Simulation summary

clean TiN(100) surface, Mo(CO)6 adsorbed on a full inhibitor layer of CF3COOH (bound by CF3COOH → C2O2F3* + ½ H2; 5.6 per nm²), 1.78 nm² surface unit cell, gas-phase pressure of 10 Pa
functional: transition-state theory on rev-vdW-DF2//r2SCAN+rVV10
remark: not checked against measurements; with estimated vibrations
log10 of the equilibrium fractional coverage by the intact molecule, ignoring reactions (250 °C): -10.9

hydroxylated m-HfO2(-111) (2.3 terminal OH/nm², 2.3 bridging OH/nm²), MoO2Cl2 adsorbed on a full inhibitor layer of butanethiol (bound by BuSH + OH* → C4H9S* + H2O; 3.8 per nm²), 1.31 nm² surface unit cell, gas-phase pressure of 10 Pa
functional: transition-state theory on rev-vdW-DF2//r2SCAN+rVV10
remark: not checked against measurements; with estimated vibrations
log10 of the equilibrium fractional coverage by the intact molecule, ignoring reactions (400 °C): -7.3

clean W(110) surface, (cyclopentadienyl)tris(dimethylamido)hafnium adsorbed on a full inhibitor layer of (dimethylamino)dimethyl(octyl)silane (bound by SiMe2(nOct)(NMe2) → SiC11H26N* + CH3*; 1.3 per nm²), less one molecule per cell,, 1.48 nm² surface unit cell, gas-phase pressure of 10 Pa
functional: transition-state theory on optB88-vdW//r2SCAN+rVV10
remark: not checked against measurements; the inhibitors move aside, over an unknown barrier; with estimated vibrations
log10 of the equilibrium fractional coverage by the intact molecule, ignoring reactions (250 °C): -1.0

amorphous SiO2 with 4.1×10¹⁴ OH/cm², H2 adsorbed on a full inhibitor layer of dichlorodimethylsilane (bound by SiMe2Cl2 + H* → SiC2H6Cl* + HCl; 2.8 per nm²), 1.45 nm² surface unit cell, gas-phase pressure of 10 Pa
functional: transition-state theory on r2SCAN+rVV10
remark: this method missed its lab check on layers' densities and losses; one patch of a glass that a learned potential made; the slab has a lower form
log10 of the equilibrium fractional coverage by the intact molecule, ignoring reactions (250 °C): -7.7